DFT results

- Ga₂GeSb in I4̄2d, #122: r2SCAN+rVV10 real part of the dielectric constant at a wavelength of 633 nm 2.5, ε″(633 nm) 3.1
- CaPd₃Bi₂ in C2/m, #12: r²SCAN spectral width of the hyperbolic regime 0.00 eV, mean ε2 over 800–2500 nm (interband only, no Drude term) 32
- Ag₃Sc₃TiTe₈ in R3̄m, #166: r2SCAN+rVV10 E_above_hull 77 meV atom⁻¹, cohesive energy Ec 3.97 eV/atom, N(EF) 0.06 per eV per atom, mass density 6.15 g/cm³, ΔEf with SOC -0.826 eV/atom
- Ca₃YS₄ in Pmmm, #47: r²SCAN 3d-projected local density of states at the Fermi level per eV per calcium atom 0.23, 4d-projected local density of states at the Fermi level per eV per yttrium atom 0.98, 3p-projected local density of states at the Fermi level per eV per sulfur atom 0.039
- monoclinic FePO₄: r2SCAN+U electron effective mass mn* (density of states) 24 m0, electron effective density of states (Nc) at 300 K 2.9e+21 per cm³, separation between the lowest conduction band and the next one of the same spin 0.00 eV, mh* 9.3 m0, m*_DOS,h 12 m0, 300 K effective density of valence-band states NV 1.1e+21 per cm³
- C₅H₆N₄O in P2₁, #4: r2SCAN+rVV10 N 2p orbital occupancy per atom 3.5, normalized first moment of the occupied N 2p projected density of states about the VBM -4.62 eV
- KCuZrTe₂S in Cmcm, #63: r2SCAN+rVV10 R at λ = 450 nm 31 %, R at λ = 550 nm 39 %, R at λ = 633 nm 38 %, R at λ = 650 nm 37 %
- C₁₀H₁₄N₂O₃ in P1̄, #2: r2SCAN+rVV10 N 2p orbital occupancy per atom 2.6, normalized first moment of the occupied N 2p projected density of states about the VBM -7.60 eV
- C₁₂H₁₂NaO₁₂Sm in C222₁, #20: r2SCAN+rVV10 minimum hydrogen–oxygen bond distance d_min 0.97 Å, minimum hydrogen–carbon bond distance d_min 1.08 Å, minimum carbon–oxygen bond distance d_min 1.25 Å, NN C–C separation 1.38 Å, minimum sodium–oxygen bond distance d_min 2.31 Å, minimum samarium–oxygen bond distance d_min 2.33 Å
- Sr₂CuF₈ in P1̄, #2: r²SCAN average volume of strontium atoms by Bader partitioning 16.3 Å^3, average volume of copper atoms by Bader partitioning 8.8 Å^3, average volume of fluorine atoms by Bader partitioning 13.6 Å^3
- Mg2Pd4Al3 in C2/m: r²SCAN average volume of magnesium atoms by Bader partitioning 5.4 Å^3, average volume of palladium atoms by Bader partitioning 25.2 Å^3, average volume of aluminum atoms by Bader partitioning 9.3 Å^3
- BaMgZnSn₂ in I4̄m2, #119: r²SCAN magnitude of CQ(Mg) 3.37 MHz, maximum magnesium nuclear quadrupole resonance (NQR) frequency 1.01 MHz, zz component of the Zn electric-field-gradient tensor in its principal axis system -1.19 ×10²¹ V/m², ηQ(Zn) 0.00, magnitude of CQ(Zn) 3.52 MHz, maximum zinc nuclear quadrupole resonance (NQR) frequency 1.06 MHz